Computed values

According to r²SCAN+rVV10, V2PtSi2 (Immm) has a volume per atom of 14 Å³ per atom. According to PET-OMat-S (machine-learned potential), Si3Ge7 (R3m) (+2% biaxial strain in the (0001) plane) has a volume per atom of 23 Å³ per atom. At the N12 level, B2 Na1 Nb1 O6 (R-3) (remark: doubtful) shows a harmonic mean of the directional hole effective masses of 2.114 m_e. At the r2SCAN meta-GGA level, Ge1 Pt1 V1 (P21/m) shows a N(E) within ~0.2 eV of E_F of 0.491 states/eV per atom. According to MACE-MPA-0 (machine-learned potential), Cu1 Ge1 Zr2 (P4/mmm) (remark: without LO-TO splitting) has a maximum zone-center phonon frequency (no LO-TO splitting) of 201 cm⁻¹. According to r2SCAN meta-GGA, MgTe (magnesium telluride) (R3m) (-0.5% equibiaxial strain in (0001)) has a total energy per atom referenced to zero strain of 0.355 meV per atom and a ⟨σ_∥⟩ (tension positive) of -0.338 GPa. According to MACE-MPA-0 (machine-learned potential), Mo1 Rh5 W2 (Amm2) has a volume per atom of 15 Å³ per atom. At the PET-MAD-S 1.6 (machine-learned potential) level, K2 S4 Zn1 Zr1 (P2/m) (remark: without LO-TO splitting) shows a maximum zone-center phonon frequency (no LO-TO splitting) of 328 cm⁻¹. At the r2SCAN meta-GGA level, Hf1 O7 Si2 Sr1 (Cmcm) (remark: doubtful) shows a harmonic mean of the directional hole effective masses of 4.053 m_e. At the DFT (PBEsol) level, Y2MnNi3Ge4 (C222) shows a N(E) within ~0.4 eV of E_F of 0.655 states/eV per atom, a G_H of 67.03 GPa, a Young's modulus E in the Hill approximation of 172.5 GPa, a maximum phonon frequency at Γ (simulation cell) of 328.1 cm⁻¹, an excess enthalpy over a mechanical mixture of I4/mmm YMn2Ge2 and I4/mmm YNi2Ge2 of 17.96 meV per atom and an isotropic Poisson ratio (VRH) of 0.287. According to HSE06 hybrid DFT, Bi6 Ca1 In3 Sr2 (C2/m) (applied [001]–[010] shear of +3%) has a calculated band-gap energy of 0.0 eV. At the DFT-LDA level, O6 Pd2 Zr1 (P-31m) (remark: doubtful) shows an electron band mass of 0.82 m_e. According to HSE06 hybrid DFT, LaPdPb2Si (I4mm) has an E_form of -0.5 eV/atom. At the DFT (PBEsol) level, Li2MgZnN2 (R3m) shows a lowest optical phonon frequency at Γ (imaginary shown as negative) of 199.5 cm⁻¹, a mean high-frequency relative permittivity of 5.940 and a n_avg (long-wavelength limit, mean over directions) of 2.437. According to DD-r²SCANH+SOC, 2H delafossite YCuO2 (applied [11-20]–[1-100] shear of +1.2%) has a calculated minimum direct band gap of 4.653 eV. At the r²SCAN+D4 level, C1 N4 Si2 (Aea2) (+1% equibiaxial strain in (001)) shows a static dielectric constant of 6. At the WC level, O6 Sn1 Sr2 Ti1 (I4/m) shows a volume per atom of 13 Å³ per atom. According to r2SCAN meta-GGA, ordered ZnS0.75Se0.25 (P3m1) has an E_form of -0.9 eV/atom. At the r2SCAN meta-GGA level, Br4 I1 In1 K4 (I4/m) shows a volume per atom of 38 Å³ per atom. At the DFT (PBEsol) level, SrBeSbH (P3m1) shows a volume per atom of 18 Å³ per atom. According to r2SCAN meta-GGA, Ag4TiTe4 (I-42m) has an electron band mass of 1.01 m_e. According to HISS, ZrNb2ReS8 (P3m1) (-0.8% biaxial strain in the (0001) plane) has a total magnetic moment per atom of 0.2 Bohr magnetons per atom. At the PET-OMat-S (machine-learned potential) level, Al1 V2 (Cmcm) (at 3 gigapascals) shows a volume per atom of 14 Å³ per atom. At the HSE06 hybrid DFT level, As1 O6 Sn1 V1 (P312) (remark: not the ground state) shows a compression modulus of 225 GPa.